Calculated properties

crystal & case & theory & remark & smallest bonded Hf–O distance [Å] & max. Hf-O bond distance [Å] & smallest bonded Hf–F distance [Å] & max. Hf-F bond distance [Å] & d(Hf–N_ads) [Å] \\
\hline
monoclinic HfO$_{2}$ ($\bar{1}$11) surface after fluorination (18.3 × 10¹⁴ F atoms/cm²) & surface Hf atom (bonded to 3 O and 5 F, and to N of the adsorbate; 1.6 Å below the adsorbate-free surface's top heavy atom) beside intact adsorbed Hf(NMe2)4, adsorption density 0.76 nm⁻² & r2SCAN+rVV10 & the surface is metastable, as it has a lower form; a bond of the surface opens & 1.99 & 2.28 & 2.15 & 2.59 & 2.45 \\